{"formula": "Sc2Hf2O5Se2", "sg": "I4/mmm", "xc": "DFT-r2SCAN", "ΔEf [eV atom⁻¹]": -3.10}
{"formula": "In2AlAs2N", "sg": "Imm2", "xc": "DFT-HSE06", "remark": "doubtful: it includes the strain energy of another functional's geometry", "ΔEf [eV atom⁻¹]": -0.22}
{"formula": "Sr3Lu2Ag2O5Se2", "sg": "I4/mmm", "xc": "r2SCAN+D3(BJ)", "ΔEf [eV atom⁻¹]": -2.61}
{"formula": "Ba2CaRuSe6", "sg": "I4/m", "xc": "DFT-r2SCAN", "ΔEf [eV atom⁻¹]": -1.32}
{"formula": "Al3As2Sb", "sg": "P3m1", "xc": "DFT-r2SCAN", "ΔEf [eV atom⁻¹]": -0.47}
{"formula": "TiPt2SSe5", "sg": "P3m1", "xc": "r2SCAN+D3(BJ)", "ΔEf [eV atom⁻¹]": -0.73}
{"formula": "SrZn2O3", "sg": "Cmmm", "xc": "DFT-r2SCAN", "ΔEf [eV atom⁻¹]": -1.88}
{"formula": "Cu2TiF6", "sg": "P-31m", "xc": "PET-MAD-S 1.6+D3(BJ) (machine-learned potential)", "ΔEf [eV atom⁻¹]": -2.53}
{"formula": "HfTi2C", "sg": "Cmmm", "xc": "DFT-r2SCAN", "ΔEf [eV atom⁻¹]": -0.54}
{"formula": "GeSi5", "sg": "C2/m", "xc": "DFT-PBEsol", "ΔEf [eV atom⁻¹]": 0.01}
{"formula": "InAl2Sb3", "sg": "Imm2", "xc": "DFT-r2SCAN", "ΔEf [eV atom⁻¹]": -0.26}
{"formula": "TiMnCoGe", "sg": "F-43m", "xc": "PET-OMat-S (machine-learned potential)", "ΔEf [eV atom⁻¹]": -0.46}
{"formula": "TaPd2", "sg": "I4/mmm", "xc": "r2SCAN+D3(BJ)-ATM", "ΔEf [eV atom⁻¹]": -0.45}
{"formula": "Ti2SiC", "sg": "P4/mmm", "xc": "SevenNet-l3i5 (machine-learned potential)", "ΔEf [eV atom⁻¹]": -0.23}
{"formula": "Mg2Zr2Au2AgZn", "sg": "P-4m2", "xc": "PET-MAD-S 1.6 (machine-learned potential)", "ΔEf [eV atom⁻¹]": -0.42}
{"formula": "Zr2WN3", "sg": "Immm", "xc": "DFT-r2SCAN", "ΔEf [eV atom⁻¹]": -1.25}
{"formula": "In4SbN3", "sg": "Pm-3m", "xc": "DFT-PBEsol", "ΔEf [eV atom⁻¹]": 0.84}
{"formula": "Ti6In2O", "sg": "P-3m1", "xc": "N12", "ΔEf [eV atom⁻¹]": -0.77}
{"formula": "Sn2SiGe3", "sg": "P3m1", "xc": "DFT-r2SCAN", "ΔEf [eV atom⁻¹]": 0.09}
{"formula": "InAl3Sb2As2", "sg": "Cm", "xc": "DFT-PBEsol", "ΔEf [eV atom⁻¹]": -0.18}
{"formula": "Ca4Sn2Te7Se", "sg": "Pm", "xc": "r2SCAN+SOC", "ΔEf [eV atom⁻¹]": -1.10}
{"formula": "SrZnSi2N4", "sg": "I-4", "xc": "DFT-r2SCAN", "ΔEf [eV atom⁻¹]": -1.03}
{"formula": "Rh4Ni", "sg": "Immm", "xc": "mBEEF", "remark": "doubtful: it includes the strain energy of another functional's geometry", "ΔEf [eV atom⁻¹]": 0.04}
{"formula": "P2S3", "sg": "Pnma", "xc": "PET-OMat-S+D3(BJ) (machine-learned potential)", "ΔEf [eV atom⁻¹]": -0.14, "experimental value": "P2S3 (phase not stated): formation enthalpy = -19.2 kcal/mol (relative to white phosphorus)"}